Calculated properties

## GaZn$_{2}$LiS$_{4}$ (space group I$\bar{4}$2m, #121)
HSE06 hybrid DFT results
computed smallest direct gap: 3.685 eV
hole mass (harmonic mean over directions): 0.581 m_e
shear modulus (Hill average): 29.71 GPa
Young's modulus (Hill average): 76.72 GPa
elastic constant C11: 85.29 GPa
elastic constant C12: 45.75 GPa

## Hf$_{2}$BiNaO$_{6}$ (space group Imm2, #44), ε_[001] = -2%, uniaxial
r2SCAN meta-GGA results
lowest optical phonon at the zone centre (negative if imaginary): 34.01 cm⁻¹

## Ga$_{2}$In$_{3}$ScN$_{6}$ (space group P3m1, #156)
GGA-PBEsol results
lowest optical phonon at the zone centre (negative if imaginary): 48.44 cm⁻¹

## CaZn2Ge2 (space group C2/m), on the lattice of SrZn2Ge2
GGA-PBEsol results
density of states within about 0.2 eV of the Fermi level: 0.156 states/eV per atom
resistivity times mean free path, ρλ (mean over directions): 54.77 10⁻¹⁶ Ω m²